We ran r²SCAN+rVV10 on La2GeI2 in No. 12 and found that its Hill-averaged shear modulus G_H is 14.22 GPa, its E_Hill is 35.71 GPa and its Poisson's ratio (Voigt–Reuss–Hill average) is 0.256.
We ran r²SCAN on L12 Pd3Au in No. 221 and found that its ΔE_mix vs. Fm-3m Au and Fm-3m Pd is -62.20 meV atom⁻¹.